DFT results

When Ta2TiSi6 (#21) is calculated with PET-MAD-S 1.6 (machine-learned potential), the shear modulus (Hill average) is 133.6 GPa, the Young's modulus (Hill average) is 311.3 GPa, the Poisson's ratio (Hill average) is 0.165, the longitudinal speed of sound in a polycrystal is 6.633 km/s, the transverse speed of sound in a polycrystal is 4.202 km/s and the elastic Debye temperature is 569.6 K.
When ordered MgSn0.25Si0.25Ge0.5O3 (#1) is calculated with SevenNet-l3i5 (machine-learned potential), the shear modulus (Hill average) is 48.57 GPa, the Young's modulus (Hill average) is 126.7 GPa, the highest zone-centre vibration of the computed cell is 773.5 cm⁻¹, the energy of mixing from Mg2SnGeO6 and Mg2SiGeO6 in the Cm structure is -24.01 meV/atom, the Poisson's ratio (Hill average) is 0.304 and the longitudinal speed of sound in a polycrystal is 6.395 km/s.